Zr5SnSb2 (C2/c), In substituting for Sn, 1 in 4 by HSE06 -> substitutional energy 0.37 eV